Computed values

| crystal | symmetry | case | theory | greatest distance moved by any host atom [Å] |
|---|---|---|---|---|
| Ta3TiC2Sn2 | P3m1, no. 156 | neutral Ta interstitial (Ta(i)), calculated in a cell of 32 atoms | r2SCAN | 2.336 |